Computed values

| Compound | System | Theory | Remark | Result |
|---|---|---|---|---|
| w-AlN:B with B at 8.33% of cation sites | (0001) film at +1% biaxial strain, one quasi-random Al44B4N48 cell, lowest unconstrained path found for polarization reversal in 48 formula units | HSE06 on r2SCAN+rVV10 geometries | not checked against measurements | ferroelectric switching barrier 78.9 meV per formula unit |
| polar orthorhombic (Pca21) Hf0.5Zr0.5O2 with Gd on 6.25% of the cation sites and compensating vacancies on 1.56% of the O sites | stress-free, one quasi-random Hf15Zr15Gd2O63 cell, uniform polarization reversal with the polar and spacer layers swapping roles | r²SCAN | not checked against measurements | ferroelectric switching barrier 48.1 meV per formula unit; ΔE(reversed − initial), same dopant site occupancy 17.7 meV per formula unit; ½ΔP on switching, c-axis component 46.2 μC/cm² |
| AlN (wurtzite), Ca content 8.33% and Si content 8.33% of cation sites | (0001) film at +2% biaxial strain, one quasi-random Al40Ca4Si4N48 cell, lowest unconstrained path found for polarization reversal in 48 formula units | HSE06 on r2SCAN+rVV10 geometries | not checked against measurements | ferroelectric switching barrier 70.7 meV per formula unit |
| GaN (wurtzite), Zn content 25% and Ti content 25% of cation sites | stress-free, one quasi-random Ga24Zn12Ti12N48 cell, lowest unconstrained path found for polarization reversal in 48 formula units | PBEsol | not checked against measurements | ferroelectric switching barrier 84.7 meV per formula unit |
| polar orthorhombic (Pca21) ZrO2 with Mo on 12.5% of the cation sites and compensating vacancies on 6.25% of the cation sites | stress-free, one quasi-random Zr26Mo4O64 cell, uniform polarization reversal through the tetragonal structure | LDA | not checked against measurements; the tetragonal structure is distorted | ferroelectric switching barrier 89.5 meV per formula unit; ΔE(reversed − initial), same dopant site occupancy 35.0 meV per formula unit; ½ΔP on switching, c-axis component 54.9 μC/cm² |
| w-AlN:La with La at 25% of cation sites | stress-free, one quasi-random Al36La12N48 cell, uniform polarization reversal through the layered hexagonal structure | r2SCAN+rVV10 | not checked against measurements | ferroelectric switching barrier 319.3 meV per formula unit; ΔE(reversed − initial), same dopant site occupancy 17.7 meV per formula unit; ½ΔP on switching, c-axis component 115.7 μC/cm² |
| w-AlN:Sc with Sc at 27.1% of cation sites | (0001) film at +1% biaxial strain, one quasi-random Al35Sc13N48 cell, lowest unconstrained path found for polarization reversal in 48 formula units | LDA | not checked against measurements | ferroelectric switching barrier 63.4 meV per formula unit |
| wurtzite Al0.75Sc0.25N with Hf on 8.33% of the cation sites and C on 8.33% of the anion sites | stress-free, one quasi-random Al32Sc12Hf4C4N44 cell, uniform polarization reversal through the layered hexagonal structure | r²SCAN | not checked against measurements | ferroelectric switching barrier 106.8 meV per formula unit; ΔE(reversed − initial), same dopant site occupancy 19.5 meV per formula unit; ½ΔP on switching, c-axis component 103.7 μC/cm² |
| polar orthorhombic (Pca21) Hf0.5Zr0.5O2 with Mg on 3.12% of the cation sites and compensating vacancies on 1.56% of the O sites | (111) film at -1% biaxial strain, one quasi-random Zr16Hf15MgO63 cell, uniform polarization reversal through the tetragonal structure | r2SCAN+rVV10 | not checked against measurements | ferroelectric switching barrier 51.3 meV per formula unit; ΔE(reversed − initial), same dopant site occupancy 12.4 meV per formula unit; ½ΔP on switching, c-axis component 51.3 μC/cm²; Ps along the film normal 30.2 μC/cm² |
| polar orthorhombic (Pca21) Hf0.5Zr0.5O2 | stress-free, one quasi-random Hf16Zr16O64 cell, uniform polarization reversal through the tetragonal structure | LDA | not checked against measurements | ferroelectric switching barrier 56.9 meV per formula unit; ½ΔP on switching, c-axis component 56.7 μC/cm² |
| Y/Nb co-substituted Pca2₁ ZrO2 (Y on 12.5% of cation sites, Nb on 12.5% of cation sites) | stress-free, one quasi-random Zr24Y4Nb4O64 cell, uniform polarization reversal with oxygen crossing the cation planes, through Pbcm | r2SCAN+rVV10 | not checked against measurements | ferroelectric switching barrier 116.2 meV per formula unit; ΔE(reversed − initial), same dopant site occupancy 0.6 meV per formula unit; ½ΔP on switching, c-axis component 66.9 μC/cm² |
| polar orthorhombic (Pca21) HfO2 with Y on 6.25% of the cation sites, Si on 3.12% of the cation sites and compensating vacancies on 1.56% of the O sites | stress-free, one quasi-random Hf29Y2SiO63 cell, uniform polarization reversal through the tetragonal structure | LDA | not checked against measurements | ferroelectric switching barrier 53.4 meV per formula unit; ΔE(reversed − initial), same dopant site occupancy 33.7 meV per formula unit; ½ΔP on switching, c-axis component 48.3 μC/cm² |
| wurtzite Al0.75Sc0.25N:Si with 6.25% cation-site substitution and 2.08% of cation sites vacant for charge compensation | stress-free, one quasi-random Al32Sc12Si3N48 cell, uniform polarization reversal through the layered hexagonal structure | LDA | not checked against measurements | ferroelectric switching barrier 95.1 meV per formula unit; ΔE(reversed − initial), same dopant site occupancy -1.6 meV per formula unit; ½ΔP on switching, c-axis component 116.6 μC/cm² |
| Al0.75Sc0.25N (wurtzite), Zn content 8.33% and Si content 8.33% of cation sites | stress-free, one quasi-random Al28Sc12Si4Zn4N48 cell, uniform polarization reversal through the layered hexagonal structure | r2SCAN+rVV10 | not checked against measurements | ferroelectric switching barrier 154.7 meV per formula unit; ΔE(reversed − initial), same dopant site occupancy 9.6 meV per formula unit; ½ΔP on switching, c-axis component 117.6 μC/cm² |
| polar orthorhombic (Pca21) ZrO2 with Lu on 6.25% of the cation sites and compensating vacancies on 1.56% of the O sites | stress-free, one quasi-random Zr30Lu2O63 cell, lowest unconstrained path found for polarization reversal in 32 formula units | LDA | not checked against measurements | ferroelectric switching barrier 21.8 meV per formula unit |
| w-GaN:Sc with Sc at 8.33% of cation sites | (0001) film at +3% biaxial strain, one quasi-random Ga44Sc4N48 cell, lowest unconstrained path found for polarization reversal in 48 formula units | HSE06 on r2SCAN+rVV10 geometries | not checked against measurements | ferroelectric switching barrier 89.3 meV per formula unit |